Simulation summary

crystal; space group; case; method; energy of formation [eV per atom]; measured
Be8RuGe3Si4P16; I-4; -; DFT (r2SCAN); -0.36; -
Pt6Mn2B; Fm-3m; -; DFT (r2SCAN); -0.53; -
Ni2Hf2Si3; Cmcm; -; DFT (r2SCAN); -0.76; -
Ag3PSe4; Pmn21; -; DFT (r2SCAN); -0.16; -
perovskite ScHoO3; -; -; r2SCAN+rVV10; -3.96; -
MgCd4O5; I-4; -; DFT (r2SCAN); -1.50; -
WGa4Mg3Ag8F28; P1; -; DFT (r2SCAN); -2.40; -
Be32AsSe31; P-43m; -; DFT (r2SCAN); -0.89; -
NiCaGe2; Cmcm; -; DFT (r2SCAN); -0.57; -
La2BiCuS5; Pnma; -; DFT (r2SCAN); -1.59; -
Co12Sc2P7; P-6; -; r2SCAN+rVV10; -0.75; -
brownmillerite-type Al2Ca2O5; -; -; DFT (r2SCAN); -3.32; Al2Ca2O5 (phase not stated): formation enthalpy -707 kcal/mol (298 K)
Bi3In5; I4/mcm; -; DFT (r2SCAN); 0.04; -
AlAg2BS4; I-4; -; hybrid DFT (HSE06); -0.61; -
HgMoTi2; Fm-3m; -; DFT (r2SCAN); -0.06; -
Pt11PS24; R-3; -; rev-vdW-DF2; -0.38; -
K2AgTaTe4; Fddd; -; r2SCAN+rVV10; -0.71; -
Sb2SeS2; Pnma; -; r2SCAN+rVV10; -0.22; -
Zr3NbC4; C2/m; -; DFT (PBEsol); -0.86; -
W5Li7O16; P1; -; r2SCAN+U; -2.23; -
Ti4Sr3BaO12; P4/mmm; -; hybrid DFT (HSE06); -3.26; -
ScBiTe3; R3m; -; r2SCANh; -0.86; -
BiZr3N; Pm-3m; -; DFT (r2SCAN); -0.77; -
InYTe3; R3m; -; r2SCAN+rVV10; -1.03; -
InNbHf2; Cmcm; -; r2SCAN+rVV10; -0.18; -
CuSn2As3; Cc; -; r2SCAN+rVV10; -0.09; -
InBiS2; P21/m; -; hybrid DFT (HSE06); -0.31; -
Sc2Ra3O6; I4/mmm; -; DFT (r2SCAN); -3.21; -
CePt2Be2N; I4/mmm; -; DFT (r2SCAN); -1.15; -
Pt4La4Sr; I4/m; -; DFT (r2SCAN); -1.10; -
Nb30Hf6C36O; Cm; non-spin-polarized; DFT (r2SCAN); -0.70; -
RhTa; P4/mmm; -; DFT (r2SCAN); -0.50; -